First-principles data

PET-OMat-S+D3(BJ) (machine-learned potential) run on orthorhombic Ga2Al2N3P (space group Cmm2), neutral aluminum-on-gallium antisite defect (AlGa), supercell size: 32 atoms, reference: pure elements finished: defect formation enthalpy ΔH_f = -1.31 eV
DFT-LDA run on Ta2NbNi3Al6 (space group Cm), neutral Al vacancy (site 4 of 6), 36-atom cell, from the pure elements (remark: doubtful: it includes the strain energy of another functional's geometry) finished: defect formation enthalpy ΔH_f = 2.80 eV
HSE06 hybrid DFT run on tetragonal Sc2PdAu (space group P4/mmm), neutral gold-on-scandium antisite defect (AuSc), supercell size: 32 atoms, reference: pure elements (remark: doubtful: it includes the strain energy of another functional's geometry) finished: defect formation enthalpy ΔH_f = 0.59 eV
HSE06 hybrid DFT run on hexagonal KLaO2 (space group P6_3/mmc), neutral potassium-site vacancy (VK), supercell size: 32 atoms, reference: pure elements (remark: doubtful: it includes the strain energy of another functional's geometry) finished: defect formation enthalpy ΔH_f = 4.00 eV
PET-OMAD-S+D3(BJ) (machine-learned potential) run on orthorhombic ordered Mg0.5Cd0.5S0.75Se0.25 (space group Cmmm), neutral sulfur-site vacancy (VS) (next to 4 Cd and 2 Mg), supercell size: 32 atoms, reference: pure elements finished: defect formation enthalpy ΔH_f = 2.91 eV
SevenNet-0 (machine-learned potential) run on orthorhombic IrNiCu2Al4 (space group Cmm2), neutral iridium-site vacancy (VIr), supercell size: 32 atoms, reference: pure elements finished: defect formation enthalpy ΔH_f = 2.27 eV
r2SCAN+D3(BJ) run on rhombohedral Li2AgBiCl6 (space group R3), neutral bismuth-on-lithium antisite defect (BiLi) (site 2 of 2), supercell size: 30 atoms, reference: pure elements (remark: doubtful: it includes the strain energy of another functional's geometry) finished: defect formation enthalpy ΔH_f = 3.71 eV
r2SCAN+rVV10 run on tetragonal LiYB4H16 (space group P-42m), neutral boron-site vacancy (VB), supercell size: 44 atoms, reference: pure elements (remark: doubtful: it includes the strain energy of another functional's geometry) finished: defect formation enthalpy ΔH_f = 2.81 eV
HSE06 hybrid DFT run on monoclinic ordered LaP0.8Sb0.2 (space group C2/m), neutral lanthanum-site vacancy (VLa) (next to 5 P and 1 Sb), supercell size: 30 atoms, reference: pure elements (remark: doubtful: it includes the strain energy of another functional's geometry) finished: defect formation enthalpy ΔH_f = 7.80 eV
DFT (PBEsol) run on triclinic Ge11Si (space group P1), neutral germanium-site vacancy (VGe) (site 2 of 6), 36-atom supercell, Ge-rich conditions (remark: doubtful) finished: defect formation enthalpy ΔH_f = 2.44 eV
r2SCAN+rVV10 run on monoclinic LaZn5Ga7 (space group C2), neutral zinc-site vacancy (VZn) (next to 6 Ga and 4 Zn), supercell size: 26 atoms, reference: pure elements finished: defect formation enthalpy ΔH_f = -0.04 eV
SCAN run on monoclinic InAl2Sb3 (space group Pm), neutral indium-site vacancy (VIn) (site 2 of 2), supercell size: 24 atoms, reference: pure elements (remark: doubtful: it includes the strain energy of another functional's geometry) finished: defect formation enthalpy ΔH_f = 2.72 eV
r2SCAN+SOC run on monoclinic Zr2Cu2Ga3 (space group P2_1/m), neutral hydrogen interstitial (H_i), supercell size: 28 atoms, reference: pure elements (remark: doubtful: it includes the strain energy of another functional's geometry) finished: defect formation enthalpy ΔH_f = -0.06 eV
r2SCAN meta-GGA run on tetragonal PtAg5 (space group P4/mmm), neutral platinum-site vacancy (VPt), 24-atom supercell, Pt-rich conditions finished: defect formation enthalpy ΔH_f = 0.83 eV
r2SCAN meta-GGA run on tetragonal zinc titanium nitride (space group I-42d), neutral fluorine interstitial (F_i), supercell size: 40 atoms, reference: pure elements finished: defect formation enthalpy ΔH_f = 0.04 eV
r2SCAN meta-GGA run on orthorhombic V12Al3Sn (space group Pmmm), neutral vanadium-site vacancy (v_V) (site 1 of 5), supercell size: 32 atoms, reference: pure elements finished: defect formation enthalpy ΔH_f = 2.56 eV